PBEsol gives B replacing Si (B(Si)) in TaSiC2 in P3m1 (with 11.1% boron) a cell length a of 3.187 angstrom, a c lattice constant of 5.448 angstrom, a doped-site bond distance d_avg, averaged over the 4 nearest neighbours of 1.767 angstrom and a relative variation of the volume per atom of -1.734 %. PBE gives Pb4SnSe3Te2 in R3m a cell length a of 4.471 angstrom, a c lattice constant of 54.91 angstrom, a theoretical density of 7.544 g/cm³, a nearest-neighbor distance averaged over all atoms of 3.119 angstrom and a minimum atomic pair distance r_min of 3.029 angstrom. PBE predicts that ScAg2 in I4/mmm has a cell length a of 3.568 angstrom, a c lattice constant of 8.969 angstrom, a theoretical density of 7.582 g/cm³, a nearest-neighbor distance averaged over all atoms of 2.931 angstrom and a minimum atomic pair distance r_min of 2.931 angstrom. In the lab, it shows a = 3.519, c = 8.992 Å (MoSi2 type). PBEsol predicts that Ag replacing Cu (Ag(Cu)) (site 3 of 3) in eta2-AlCu (on 1 of 15 sublattice sites) has a cell length a of 12.00 angstrom, a b of 4.080 angstrom, a c lattice constant of 6.881 angstrom, a doped-site bond distance d_avg, averaged over the 11 nearest neighbours of 2.647 angstrom and a relative variation of the volume per atom of 1.727 %. PBEsol predicts that tetragonal spinel Mn3O4 has a cell length a of 5.661 angstrom and a c lattice constant of 9.410 angstrom. In the lab, Mn3O4 (I41/amd) shows a = 5.762, c = 9.439 Å (tetragonal). r2SCAN predicts that Ga2AlAs2Sb in P3m1 has a cell length a of 4.121 angstrom and a c lattice constant of 10.12 angstrom. r2SCAN gives IrAl3 in R-3m a cell length a of 2.878 angstrom, a c lattice constant of 25.19 angstrom, a theoretical density of 7.531 g/cm³, a nearest-neighbor distance averaged over all atoms of 2.623 angstrom and a minimum atomic pair distance r_min of 2.567 angstrom. r2SCAN predicts that C14 ZrAl2 has a cell length a of 5.275 angstrom, a c lattice constant of 8.739 angstrom, a theoretical density of 4.579 g/cm³, a nearest-neighbor distance averaged over all atoms of 2.766 angstrom and a minimum atomic pair distance r_min of 2.575 angstrom. In experiments on ZrAl2 (P63/mmc), a = 5.282, c = 8.748 Å (Zn2Mg type) and the density is 4.56 g/cm³ (C14, MgZn2 type Laves phase, calculated from X-ray cell). PBEsol predicts that C replacing O (C(O)) in rutile HfO2 (on 1 of 16 sublattice sites) has a cell length a of 4.871 angstrom, a c lattice constant of 3.226 angstrom, a doped-site bond distance d_avg, averaged over the 3 nearest neighbours of 2.210 angstrom and a relative variation of the volume per atom of 1.592 %. PBE+D3(BJ) gives Al replacing Ti (Al(Ti)) in TiSnSe4 in P-3m1 (+1% (0001) epitaxial strain, dopant fraction 1/4) a cell length a of 3.717 angstrom, a c lattice constant of 11.62 angstrom, a doped-site bond distance d_avg, averaged over the 6 nearest neighbours of 2.577 angstrom and a relative variation of the volume per atom of -1.137 %. r2SCAN gives S replacing Cl (S(Cl)) in Ac2O2BrCl in P4mm (on 1 of 4 sublattice sites) a cell length a of 4.272 angstrom, a c lattice constant of 7.476 angstrom, a doped-site bond distance d_avg, averaged over the 18 nearest neighbours of 3.638 angstrom and a relative variation of the volume per atom of 0.691 %. PBE gives YSc2In2N5 in I4mm a cell length a of 3.310 angstrom, a c lattice constant of 23.42 angstrom, a theoretical density of 6.195 g/cm³, a nearest-neighbor distance averaged over all atoms of 2.275 angstrom and a minimum atomic pair distance r_min of 2.239 angstrom.